First-principles data

monoclinic ordered Cd<sub>0.8</sub>Hg<sub>0.2</sub>S<sub>0.4</sub>Te<sub>0.6</sub> (Cm, #8), biaxially strained by -1% in the (100) plane | DFT (PBE) | longest Hg bond length in the first coordination shell 2.852 Å | strain perpendicular to the (100) plane 1.018 %